{"formula": "O-vacancy defect in a-InGaZnO₄ cooled at 3 K ps⁻¹", "case": "S1 (168-atom structural model)", "xc": "HSE06", "remark": "a learned potential made the glass; not checked against measurements; the highest saddle's energy is only estimated", "long-range migration barrier from the lowest-energy site, charge state +2 [eV]": 1.55}